Computed values

With r²SCAN, we obtain for Sb substituting for Te (next to 6 Pb) in Pb3SnSe2Te2 [R3m] (1 in 8) a lattice parameter a of 4.439 Å, a unit cell dimension c of 44.02 Å, a mean dopant-site bond length (CN = 6) of 3.146 Å and a relative change in volume per atom of -0.578 %.
With HSE, we obtain for Hf2Mg2SbAs [Cmcm] an atomic volume of 22 Å³/atom.